We ran r2SCAN on r2SCAN+rVV10 geometries on an S atom (in F4S, which has no bond to the surface; bonded to 4 F) of reacted SF6 (split into F4S (with no bond to the surface) and 2 × F (on Si)) on dimer-reconstructed Si0.5Ge0.5(100) bearing OH on Si and H on Ge in all dimers, in an alternating left-right pattern along the row (surface concentration Γ = 0.82 nm⁻²) (remark: one random arrangement of the alloy; other products may be lower; less sure, as electrons probably drifted into a level that the hole pulls down; a charge-transfer final state, so the main line may lie higher) and found that its Bader charge of S with the core hole (hole charge included) is 1.98 e and its Bader electron gain ΔN of the adsorbate in response to core ionization (overestimates the transferred charge) is 0.70.

When the SiH2Cl2* → SiH2Cl* + Cl* step on Ni-terminated δ-Ni2Si(100), indexed with b < a < c, at an Si precoverage of 13.4 nm⁻² (cell cross-section 1.05 nm^2) is calculated with harmonic transition-state theory on rev-vdW-DF2 (remark: this method missed its lab check on clean surfaces' barriers; the surface itself rearranges), the log10(kf/s⁻¹) at 200 °C is 7.9, the log10(kf/s⁻¹) at 300 °C is 8.7, the log10(kf/s⁻¹) at 400 °C is 9.2, the log10 of the reverse reaction rate per site in s⁻¹ at unit coverages and 300 °C is -2.8 and the base-10 logarithm of the reactive sticking coefficient at 300 °C is -3.6.

When an O atom (bonded to 3 Ga; 2.71 Å from the defect) at an O vacancy (charge 0; the missing O was bonded to 3 Ga; nearest metals Ga at 1.7 Å, Ga at 2.2 Å, Ga at 2.2 Å, Ga at 3.4 Å and Ga at 3.5 Å) in a-InGaO (In:Ga = 1:5) is calculated with r2SCAN (remark: such values missed their lab check; a learned potential made the glass; includes a lasting rearrangement of the glass), the electric quadrupole coupling constant C_Q of the O-17 nucleus is 5.45 MHz and the electric-field-gradient (EFG) asymmetry η is 0.42.

We ran transition-state theory on rev-vdW-DF2//r2SCAN+rVV10 on the etch step (*O)2SiF2 + CF3(g) → (*O)SiF2(CF3) + *O• (CF3• breaking the Si-O back bond, from the Si side; once the site has reacted with 1 HF) on amorphous SiO2 with 4.1 F/nm² (1.45 nm² cell, Si site starting with 1.56 and 1.57 Å bonds to F and 1.60 and 1.60 Å bonds to O) (remark: r2SCAN+rVV10 missed its lab check on barriers; one patch of a glass that a learned potential made; one site of one small amorphous model; semilocal DFT tends to lower or remove radicals' barriers; the surface is metastable, as it has a lower form) and found that its log10 of the reaction rate per free site (s⁻¹) from the gas at 1 Torr and 25 °C is -34.8, its log10 of the reaction rate per free site (s⁻¹) from the gas at 1 Torr and 250 °C is -19.0, its log10 of the reaction rate per free site (s⁻¹) from the gas at 1 Torr and 600 °C is -10.4, its log10 of the surface reaction rate constant in s⁻¹ at 25 °C, from the adsorbed state is -26.8 and its log10 of the surface reaction rate constant in s⁻¹ at 250 °C, from the adsorbed state is -10.3.

We ran HSE06 on a Ca dopant on a Mo site (Ca_Mo) in 2H-MoSe2 (remark: a further charge may be stable) and found that its most positive stable charge state is 0.00 e.

When a surface Si atom (bonded to 3 N, and to N of the adsorbate; 0.2 Å below the adsorbate-free surface's top heavy atom; one of 3 alike) beside intact adsorbed Zr(NEtMe)4 on pristine (0001) facet of β-phase Si3N4 (surface concentration Γ = 0.67 nm⁻²) is calculated with r2SCAN ΔSCF on r2SCAN+rVV10 geometries (remark: its lab check passed, but had no case like this; the surface is metastable, as it has a lower form; partly dissociated, with a bond stretched by over 18%), the Si 2p3/2 binding energy (referenced to the vacuum level of the adsorbate-free surface, calibrated to one measured line) is 107.07 eV, the ΔBE(Si 2p3/2) vs. the substrate peak is 0.26 eV, the Si 2p3/2 core-level shift excluding final-state screening, relative to the same line of the substrate is 0.34 eV and the final-state relaxation term in BE(Si 2p3/2) − BE(substrate Si 2p3/2) is -0.08 eV.

We ran transition-state theory on rev-vdW-DF2//r2SCAN+rVV10 on the reaction O-H* + O-Al(iBu)2* → (O)2Al(iBu)* + isobutane (later ligand exchange; following O-H* + Al(iBu)3 → O-Al(iBu)2* + isobutane; the grafted Al is bonded to one O and one OH of the surface) on hydroxylated α-Al2O3(0001) slab carrying 15.3 bridging OH groups per square nanometre (slab area 1.37 nm² per cell) (remark: r2SCAN+rVV10 missed its lab check on barriers) and found that its common logarithm of the barrier-crossing rate coefficient in s⁻¹ at 100 °C is 4.7, its common logarithm of the barrier-crossing rate coefficient in s⁻¹ at 200 °C is 6.5, its common logarithm of the barrier-crossing rate coefficient in s⁻¹ at 300 °C is 7.7 and its common logarithm of the barrier-crossing rate coefficient in s⁻¹ at 400 °C is 8.5.

We ran rev-vdW-DF2 on the band of the symmetric Mo-Cl stretch of Cl bonded to Mo and Rh (mixed with the Rh-Cl stretch of Cl bonded to Mo and Rh; one mode per cell) at the reacting site after the step MoCl5 → MoCl4* + Cl* on clean Rh(111) (supercell cross-section 1.0 nm²) (remark: the product may have lower forms) and found that its mean bond distance of the stretching bonds is 2.383 Å.

We ran r2SCAN+rVV10 on a lone palladium adatom on otherwise adsorbate-free β-Mo2N(001) (remark: this method missed its lab check on metal adatoms; the slab's magnetism may be an artefact) and found that its atomic adsorption energy with respect to the isolated atom (negative means binding) is -4.391 eV.

We ran harmonic transition-state theory on optB88-vdW//rev-vdW-DF2 on the reaction HI* + O* → OH* + I* on Al-terminated Ni2Al3(10-11) (remark: the same calculation in rev-vdW-DF2 missed its lab check on barriers) and found that its log10 of the forward rate constant in s⁻¹ at 200 °C, per site at unit coverages is 10.4, its log10 of the forward rate constant in s⁻¹ at 300 °C, per site at unit coverages is 10.7, its log10 of the forward rate constant in s⁻¹ at 400 °C, per site at unit coverages is 10.9 and its log10 of the reverse reaction rate per site in s⁻¹ at unit coverages and 300 °C is -0.2.

When Hf on Y's site next to N on O's site in cubic Y2O3 [Ia-3] (charge -1, spin 1/2, on the Y site with 6 O at a mean 2.28 Å, about C1 symmetry, nucleus: N with 1 Hf at 2.03 Å and 3 Y at 2.31 to 2.34 Å, part of the defect, 5.4 Å from the atom with the most spin) is calculated with PBEsol on HSE06 geometries (remark: the sign means little, as η is near 1), the quadrupolar coupling constant CQ for nitrogen-14 is -0.92 MHz.

We ran LAK on r2SCAN geometries on an H atom (of a hydroxyl; nearest O at 1.003 and 1.63 Å; its O has Ga at 1.95 Å (which has 4 O), Zn at 2.00 Å (5 O), Zn at 2.22 Å (4 O)) at interstitial H (charge +1; as a hydroxyl; nearest metals Ga at 2.3 Å, Zn at 2.4 Å, Zn at 2.5 Å, Zn at 2.7 Å and Ga at 2.9 Å) in non-crystalline In–Ga–Zn oxide with [In]:[Ga]:[Zn] = 1:3:2 (remark: such values missed their lab check, which had only other elements; a learned potential made the glass; includes a lasting rearrangement of the glass) and found that its electric quadrupole coupling constant C_Q of the ²H nucleus is 0.186 MHz and its electric-field-gradient (EFG) asymmetry η is 0.06.